hexagonal Ti<sub>2</sub>AlC [No. 194], vacancy-mediated migration of Sc, replacing aluminum, with an aluminum-site vacancy as its partner / r²SCAN (remark: a structure wasn't relaxed in its final electronic state) / scandium Bader net charge in the minimum-energy state 0.86 e / magnetic moment of Sc in the lowest-energy state 0.24 μ_B / relaxation volume Ω<sub>rel</sub> of the lowest-energy state 5.8 Å3 / nearest scandium-titanium separation in the lowest-energy state 2.93 angstrom / nearest scandium-aluminum separation in the lowest-energy state 3.06 angstrom